- bare Cu(111), reaction C4H4N* + H2O → pyrrole + OH* at a full inhibitor layer of pyrrole (bound by pyrrole → C4H4N* + ½ H2; 4.0 per nm²), 1.48 nm² cell: r2SCAN+rVV10 Bader partial charge on the reacting N atom in the transition-state structure -1.31 e, Bader partial charge on the reacting O atom in the transition-state structure -1.21 e, Bader partial charge on the reacting H atom in the transition-state structure 0.59 e
- amorphous Si3N4 with 4.3 NH2 and 4.3 NH per 100 Å² of surface, reaction N-H* + Ru(EtCp)2 → N-Ru(EtCp)* + EtCpH (Ru(EtCp)2 = bis(ethylcyclopentadienyl)ruthenium) at a full inhibitor layer of methanesulfonic acid (bound by MeSO3H + NH2* → CH3SO3* + NH3; 3.4 per nm²), less one molecule per cell,, 1.16 nm² supercell: r2SCAN+rVV10 (remark: a spectator ligand has slipped on or left its metal; an unconfirmed saddle; one patch of a glass that a learned potential made; the slab has a lower form) Bader partial charge on the reacting N atom in the transition-state structure -1.70 e, Bader partial charge on the reacting H atom in the transition-state structure 0.02 e, Bader partial charge on the reacting Ru atom in the transition-state structure 0.89 e, Bader partial charge on the reacting C atom in the transition-state structure -0.06 e
- H-covered InN(0001)-2×2 with N adatoms, reaction Mg(C5H5)2(g) + H* → MgC5H5* + C5H6(g) (exchange with a surface group; the molecule's C atom bonds to the surface group's H atom, and the rest of the molecule stays on the surface) at a surface N adatom, 1.30 nm² cell: r2SCAN+rVV10 (remark: the saddle covers only a later part of the step) q_Bader of the reacting N atom at the TS -1.64 e, q_Bader of the reacting H atom at the TS 0.25 e, q_Bader of the reacting Mg atom at the TS 1.70 e
- amorphous HfO2 with 6.7 OH per nm², reaction [C4H12NSi]* + Ru(tmm)(CO)3 → [C4H12NSi]Ru(tmm)(CO)2* + CO (Ru(tmm)(CO)3 = tricarbonyl(trimethylenemethane)ruthenium) at a full inhibitor layer of bis(dimethylamino)dimethylsilane (bound by SiMe2(NMe2)2 + H* → SiC4H12N* + C2H7N; 1.7 per nm²), less one molecule per cell,, 1.19 nm² cell: r2SCAN+rVV10 (remark: an unconfirmed saddle; one patch of a glass that a learned potential made) Bader partial charge on the reacting N atom in the transition-state structure -1.41 e, Bader partial charge on the reacting Ru atom in the transition-state structure 0.87 e, Bader partial charge on the reacting C atom in the transition-state structure 1.09 e
- bare molybdenum(110), reaction Mo(NMe2)4 → Mo(NMe2)3* + NMe2* (Mo(NMe2)4 = tetrakis(dimethylamido)molybdenum) at a full inhibitor layer of bis(dimethylamino)dimethylsilane (bound by SiMe2(NMe2)2 → SiC6H17N2* + ½ H2; 2.0 per nm²), 1.54 nm² supercell: r2SCAN+rVV10 (remark: an unconfirmed saddle; its electronic state is in doubt; the inhibitors move aside, over an unknown barrier) Bader partial charge on the reacting N atom in the transition-state structure -1.15 e
- bare (100) face of TiN, reaction [C6H5N]H* + MoF6 → [C6H5N]MoF5* + HF at a full inhibitor layer of aniline (bound by aniline → C6H6N* + ½ H2; 4.5 per nm²), less one molecule per cell,, 1.78 nm² supercell: r2SCAN+rVV10 Bader partial charge on the reacting N atom in the transition-state structure -1.31 e, Bader partial charge on the reacting H atom in the transition-state structure 0.68 e, Bader partial charge on the reacting Mo atom in the transition-state structure 2.47 e, Bader partial charge on the reacting F atom in the transition-state structure -0.74 e
- clean GaN(000-1)-2×2 with Ga adatoms, reaction CH4(g) → CH3* + H* (dissociative adsorption; CH3 goes to the Ga adatom and H to the N rest atom) at an adatom and the nearest rest atom (bare Ga and bare N), 1.05 nm² cell: r2SCAN+rVV10 q_Bader of the reacting N atom at the TS -1.57 e, q_Bader of the reacting Ga atom at the TS 1.51 e, q_Bader of the reacting C atom at the TS -0.40 e, q_Bader of the reacting H atom at the TS 0.38 e
- bare tungsten(110), reaction aniline → NHPh* + H* (by N-H scission), 1.13 nm² supercell: r2SCAN+rVV10 Bader partial charge on the reacting N atom in the transition-state structure -1.19 e, Bader partial charge on the reacting H atom in the transition-state structure 0.02 e